DFT results

When CH3CHCH_ads on iridium (100) is calculated with rev-vdW-DF2 (remark: some starts fell apart, so it may be short-lived), the minimum bond length from adsorbed-species carbon to surface iridium is 2.03 Å, the minimum bond length from adsorbed-species hydrogen to surface iridium is 1.92 Å, the maximum C-H bond length within the adsorbate is 1.18 Å and the length of the longest C-C bond within the adsorbed species is 1.51 Å.